Compound, Space group, System, Functional, Result
monoclinic potassium titanium oxide (K2Ti4O9), "C2/m, #12", -, r2SCAN, depth of the hole polaron level 2.21 eV; hole self-trapping energy 0.91 eV
orthorhombic intermetallic Nb3Be3Ga2, "Cmcm, #63", (130) face, r2SCAN, surface formation energy 2.6 J m⁻²
Hg2GeS4, I-42m, -, HSE06, cell volume per atom 26 A^3/atom
tetragonal BaCa(O2)2, "P4/mmm, #123", -, r2SCAN, enthalpy of formation -2.0 eV per atom